DFT results

Within DFT-HSE06, the neutral Al vacancy (V_Al) in Nb2Mo4IrAl (space group Pm) (32-atom cell, from the pure elements) (remark: doubtful: it includes the strain energy of another functional's geometry) is found to have a ΔE_f of 4.22 eV.

Neutral H in an interstitial position (H_i) in Sc4CSb2 (space group I4/mmm) (35-atom cell, from the pure elements) was studied in DFT-HSE06 (remark: doubtful: it includes the strain energy of another functional's geometry), where its ΔE_f equals 0.21 eV.

Within PET-OMAD-S (machine-learned potential), the neutral Se vacancy (V_Se) (next to 4 Cu) in Cu4TeSe5 (space group Pmmn) (40-atom cell, from the pure elements) is found to have a ΔE_f of 0.95 eV.

Within DFT (LDA), a neutral Si-on-Ge antisite (site 5 of 12) in Ge3Si (space group Cm) (64-atom cell, Si-rich) (remark: doubtful: it includes the strain energy of another functional's geometry) is found to have a ΔE_f of 0.09 eV.

The neutral S vacancy (V_S) (site 3 of 6) in Zn7S6Te (space group R3m) (42-atom cell, from the pure elements) was studied in DFT-HSE06 (remark: doubtful: it includes the strain energy of another functional's geometry), where its ΔE_f equals 3.97 eV.

The neutral Mg vacancy (V_Mg) (14-fold site) in Mg6Ag5Sn (space group C2/m) (24-atom cell, from the pure elements) was studied in MACE-MPA-0 (machine-learned potential), where its ΔE_f equals 1.15 eV.

A neutral Mn vacancy in Rb3Mn2Br7 (space group I4/mmm) (24-atom cell, from the pure elements) was studied in PET-OMat-S (machine-learned potential) (remark: not the ground state), where its ΔE_f equals 1.40 eV.

A neutral Ge antisite on the W site (Ge_W) (next to 3 Ge and 7 Si) in W3Mo2GeSi9 (space group Fmm2) (45-atom cell, from the pure elements) was studied in DFT-HSE06 (remark: doubtful: it includes the strain energy of another functional's geometry), where its ΔE_f equals 5.80 eV.

Within PBEsol+D3(BJ), the neutral P vacancy (V_P) (3-fold site) in CaP4 (space group P21/c) (30-atom cell, Ca-rich) (remark: doubtful: it includes the strain energy of another functional's geometry) is found to have a ΔE_f of 1.42 eV.

Within DFT-PBEsol, the neutral Ba vacancy (V_Ba) (site 1 of 2) in Ba3TaSn2O9 (space group P4/mmm) (30-atom cell, from the pure elements) is found to have a ΔE_f of 3.76 eV.

Within SOGGA11, the neutral O vacancy (V_O) in YCu7O12 (space group Im-3) (40-atom cell, from the pure elements) (remark: doubtful: it includes the strain energy of another functional's geometry) is found to have a ΔE_f of 0.07 eV.

Within r2SCAN+SOC, the neutral Al self-interstitial (Al_i) in Ca2Zn4AlGe3 (space group P-4m2) (40-atom cell, from the pure elements) (remark: doubtful: it includes the strain energy of another functional's geometry) is found to have a ΔE_f of 2.97 eV.

Within DFT-r2SCAN, the neutral Hf vacancy (V_Hf) in Hf2TaNbC4 (space group R-3m) (32-atom cell, from the pure elements) is found to have a ΔE_f of 6.50 eV.

The neutral F vacancy (Vac_F) (site 3 of 6) in NiV2F12 (space group P-1) (45-atom cell, from the pure elements) was studied in DFT-HSE06 (remark: doubtful: it includes the strain energy of another functional's geometry), where its ΔE_f equals 2.07 eV.

Within DFT-HSE06, the neutral N vacancy (V_N) (next to 3 Mg, 2 Nb and 1 Zr) in Mg4ZrNb3N8 (space group R-3m) (32-atom cell, from the pure elements) (remark: doubtful: it includes the strain energy of another functional's geometry) is found to have a ΔE_f of 3.05 eV.

Neutral Li in an interstitial position (Li_i) in YGe2TaO8 (space group I-4) (24-atom cell, from the pure elements) was studied in DFT-PBEsol, where its ΔE_f equals 0.34 eV.

Within DFT-HSE06, a neutral Zn antisite on the Ru site (Zn_Ru) in Sc4RuZn (space group P4/mmm) (24-atom cell, from the pure elements) (remark: doubtful: it includes the strain energy of another functional's geometry) is found to have a ΔE_f of 1.26 eV.

The neutral Zn vacancy (V_Zn) (site 2 of 2) in MgHgZn2Te4 (space group R3m) (32-atom cell, from the pure elements) was studied in PET-OMat-S (machine-learned potential), where its ΔE_f equals 1.99 eV.

The neutral O vacancy (V_O) (next to 1 Ta) in Ba2TaO4 (space group I4/mmm) (35-atom cell, from the pure elements) was studied in DFT-r2SCAN (remark: doubtful: it includes the strain energy of another functional's geometry), where its ΔE_f equals 6.74 eV.

The neutral Mg vacancy (V_Mg) (next to 4 S) in Mg3Cd3S5Te (space group Cm) (36-atom cell, from the pure elements) was studied in DFT-r2SCAN, where its ΔE_f equals 5.94 eV.

The neutral La vacancy (V_La) (next to 3 Al and 4 Si) in La2AlSi (space group Amm2) (48-atom cell, from the pure elements) was studied in r2SCAN+SOC, where its ΔE_f equals 2.97 eV.

Within DFT-PBEsol, the neutral Zr vacancy (V_Zr) (13-fold site) in Zr6RhAs2 (space group P31m) (27-atom cell, from the pure elements) is found to have a ΔE_f of 3.03 eV.

The neutral Zn vacancy (V_Zn) in MgPd2Zn (space group I4/mmm) (32-atom cell, from the pure elements) was studied in DFT-PBEsol, where its ΔE_f equals 2.03 eV.

A neutral In antisite on the Bi site (In_Bi) (site 1 of 2) in Ni2InBi (space group P-6m2) (36-atom cell, from the pure elements) was studied in optB86b-vdW (remark: doubtful: it includes the strain energy of another functional's geometry), where its ΔE_f equals -0.40 eV.

A neutral Ni interstitial in La2Ni3Zn5 (space group P-4m2) (30-atom cell, from the pure elements) was studied in MS-PBEl (remark: doubtful: it includes the strain energy of another functional's geometry), where its ΔE_f equals 0.30 eV.

Within r2SCAN+SOC, the neutral Zn vacancy (V_Zn) (site 1 of 5) in Cd2HgZn5S8 (space group P1) (32-atom cell, from the pure elements) is found to have a ΔE_f of 4.46 eV.

The neutral Pd vacancy (V_Pd) in a sheet of PdSeO3 (40-atom cell, from the pure elements) was studied in BLYP (remark: doubtful: it includes the strain energy of another functional's geometry), where its ΔE_f equals 1.68 eV.

A neutral O vacancy in La2Y2O (space group P4/mmm) (30-atom cell, from the pure elements) was studied in r2SCAN+rVV10, where its ΔE_f equals 6.82 eV.

Within DFT-r2SCAN, a neutral Te vacancy (site 3 of 6) in Sc2Te3 (space group P-1) (40-atom cell, Sc-rich) is found to have a ΔE_f of 0.95 eV.

Within DFT-HSE06, the neutral As vacancy (V_As) (site 3 of 5) in In2Ga5P2As5 (space group Imm2) (28-atom cell, from the pure elements) (remark: doubtful: it includes the strain energy of another functional's geometry) is found to have a ΔE_f of 3.09 eV.

Within DFT-HSE06, the neutral Ba vacancy (V_Ba) in BaPt2Zn2 (space group I4/mmm) (25-atom cell, from the pure elements) (remark: doubtful: it includes the strain energy of another functional's geometry) is found to have a ΔE_f of 3.76 eV.

The neutral F vacancy (V_F) (site 1 of 3) in Rb3RhF6 (space group P-1) (30-atom cell, from the pure elements) was studied in DFT-PBEsol, where its ΔE_f equals 4.34 eV.